[PET-OMat-S (machine-learned potential)] rhombohedral Mg3AlSi8 in R-3m, No. 166 (remark: doubtful: the cell and its end members may not have kept one structure): ΔE_mix vs. R-3m MgSi2 and R-3m AlSi2 = 15.03 meV per atom